{"formula": "BaO", "sg": "F-43m", "xc": "DFT-r2SCAN", "magnetic moment per atom [μ_B/atom]": 0.00}
{"formula": "Tm3Bi13O24", "sg": "P1", "xc": "DFT-r2SCAN", "remark": "4f moments left out", "magnetic moment per atom [μ_B/atom]": 0.00}
{"formula": "LiAc2AgO4", "sg": "P4/mmm", "xc": "DFT-r2SCAN", "magnetic moment per atom [μ_B/atom]": 0.00}
{"formula": "Sc3Zr6Ga2Ge6Te", "sg": "Pmmn", "xc": "DFT-r2SCAN", "magnetic moment per atom [μ_B/atom]": 0.00}